First-principles data

At the PBE+D3(BJ) level, AlB7N8 [#187] (at 6 gigapascals) shows a relative volume variation of -11.96 %. At the B3PW91 level, PbSc3B [#221] (at 6 gigapascals) shows a calculated energy band gap of 0.00 eV.